Simulation summary

With LDA, we obtain for Ce$_2$RuFeSi$_2$ in P$\bar{4}$m2 (remark: doubtful) a density of states within about 0.2 eV of the Fermi level of 1.635 states/eV per atom and a spin polarisation near the Fermi level of 13.29 %.